DFT results

Crystal	Functional	Conduction band offset (GaP relative to GaAs) [eV]	Valence band offset (GaAs relative to GaP) [eV]	Computed band gap of GaAs [eV]	Computed band gap of GaP [eV]
interface of GaAs with GaP on In$_{0.1875}$Al$_{0.8125}$P(001)	HSE06+SOC	-0.000898	0.505	1.41	1.91